Computed values

AlCuSeTe (I2_12_12_1, No. 24) was studied in hybrid DFT (HSE06), where its formation enthalpy equals -0.6 eV atom⁻¹.